formula  case  functional  remark  result
stack of α-In2Se3-type In2S3 (fourfold side down), α-In2Se3-type In2S3 (fourfold side down) and α-In2Se3-type In2S3 (fourfold side up) (bottom to top) in AbBcA BaAcB AcBbA stacking  site letters run upward through the stack, cations lowercase and anions uppercase  rev-vdW-DF2  not checked against measurements; rough, as the gap is nearly or fully closed  valence-band maximum (VBM) vs. vacuum above the slab -5.558 eV; conduction band edge with respect to the vacuum level above the slab -5.647 eV
5-layer stack of BN in Ab Ba Ac Ca Ac stacking  site letters run upward through the stack, cations lowercase and anions uppercase  HSE06 on r2SCAN+rVV10 geometries  not checked against measurements  highest valence-band energy minus the top-side vacuum energy, at 0.95 of the way from the Γ point to the K point -6.507 eV; wavefunction weight on layer 1 from the bottom at the valence band edge E$_{v}$ 61 %; wavefunction weight on layer 2 from the bottom at the valence band edge E$_{v}$ 38 %; wavefunction weight on layer 3 from the bottom at the valence band edge E$_{v}$ 1 %; wavefunction weight on layer 4 from the bottom at the valence band edge E$_{v}$ 0.00 %; wavefunction weight on layer 5 from the bottom at the valence band edge E$_{v}$ 0.00 %
single-layer PtS$_{2}$ stacked on polar single-layer Ga$_{2}$S$_{3}$ with the α-In$_{2}$Se$_{3}$ structure  (1×1)/(1×1) cell, lattice mismatch taken up by the polar layer, its dipole and fourfold-coordinated side facing PtS$_{2}$  r2SCAN+rVV10  not checked against measurements  valence band maximum at 0.27 of the way from Γ to M relative to the upper vacuum level -5.587 eV; wavefunction weight on layer 1 from the bottom at the valence band edge E$_{v}$ 100 %; wavefunction weight on layer 2 from the bottom at the valence band edge E$_{v}$ 0.00 %; CBM with respect to the top-surface vacuum level (at 0.46 of the distance from Γ to M) -4.622 eV; layer 1 character of the conduction-band minimum (bottom layer = 1) 2 %; layer 2 character of the conduction-band minimum (bottom layer = 1) 98 %
a 5-layer stack of WS2 in AbA BcB CaC AcA CaC stacking  sites lettered from the bottom, anions in capitals  optB86b-vdW  not checked against measurements  valence-band maximum (VBM) vs. vacuum above the slab -5.352 eV; conduction band edge with respect to the vacuum level above the slab -4.255 eV
WS$_{2}$ monolayer on a polar CuBiP$_{2}$S$_{6}$ monolayer  2×2/1×1 interface, polar sheet strained to commensurability, its P toward WS$_{2}$, Cu-side contact  optB86b-vdW  not checked against measurements  valence-band maximum (VBM) vs. vacuum above the slab -5.866 eV; conduction band edge with respect to the vacuum level above the slab -4.138 eV
a stack of MoS2, WS2 and MoS2 (bottom to top) in AbA BcB CbC stacking  sites lettered from the bottom, anions in capitals, strained to a common lattice  rev-vdW-DF2 with spin-orbit coupling  not checked against measurements  valence band edge E$_{v}$ at the zone centre relative to the vacuum above the top surface -5.519 eV; wavefunction weight on layer 1 from the bottom at the valence band edge E$_{v}$ 17 %; wavefunction weight on layer 2 from the bottom at the valence band edge E$_{v}$ 65 %; wavefunction weight on layer 3 from the bottom at the valence band edge E$_{v}$ 18 %; conduction band minimum at 0.53 of the way along Γ–K relative to the top vacuum level -4.499 eV; layer 1 character of the conduction-band minimum (bottom layer = 1) 47 %
a 3-layer stack of MoS2 in AbA BcB AbA stacking  sites lettered from the bottom, anions in capitals  LDA  not checked against measurements  valence-band maximum (VBM) vs. vacuum above the slab -5.425 eV; conduction band edge with respect to the vacuum level above the slab -4.480 eV
a bilayer of WSSe (Se-W-S from the bottom) on MoSe2 in AbA CbC stacking  sites lettered from the bottom, anions in capitals, strained to a common lattice  LDA  not checked against measurements  valence-band maximum (VBM) vs. vacuum above the slab -5.948 eV; conduction band edge with respect to the vacuum level above the slab -4.700 eV
monolayer SnS2 on a polar monolayer of CuInP2Se6  √3×√3 on 1×1 cells, rotated by 30°, the polar layer strained to fit, the polar layer's dipole away from SnS2, which lies on its side without the Cu  HSE06 on r2SCAN+rVV10 geometries  not checked against measurements  valence band maximum relative to the vacuum above (at Γ in the supercell's folded zone) -6.358 eV; wavefunction weight on layer 1 from the bottom at the valence band edge E$_{v}$ 100 %; wavefunction weight on layer 2 from the bottom at the valence band edge E$_{v}$ 0.00 %; conduction band minimum relative to the vacuum above (at M in the supercell's folded zone) -4.925 eV; layer 1 character of the conduction-band minimum (bottom layer = 1) 3 %; layer 2 character of the conduction-band minimum (bottom layer = 1) 97 %
parallel two-layer stack with GaS (AbbA) below and PtS$_{2}$ (BcA) above  stacking order: bottom → top, anions: uppercase, in-plane lattices: strained to match  LDA  not checked against measurements  valence-band maximum (VBM) vs. vacuum above the slab -6.131 eV; conduction band edge with respect to the vacuum level above the slab -4.736 eV
a parallel bilayer of WSi2N4 on MoSi2N4 in AbBcBbA CaAbAaC stacking  sites lettered from the bottom, anions in capitals, strained to a common lattice  rev-vdW-DF2 with spin-orbit coupling  not checked against measurements  valence band edge E$_{v}$ at the zone centre relative to the vacuum above the top surface -5.379 eV; wavefunction weight on layer 1 from the bottom at the valence band edge E$_{v}$ 2 %; wavefunction weight on layer 2 from the bottom at the valence band edge E$_{v}$ 98 %; E$_{C}$(K) − E$_{vac}$,top -3.984 eV; layer 1 character of the conduction-band minimum (bottom layer = 1) 100 %; layer 2 character of the conduction-band minimum (bottom layer = 1) 0.00 %
NbOI$_{2}$-structured monolayer NbOCl$_{2}$  biaxial strain: +2%, starting geometry for relaxation: polar  LDA  not checked against measurements  valence-band maximum (VBM) vs. vacuum above the slab -6.086 eV; conduction band edge with respect to the vacuum level above the slab -5.293 eV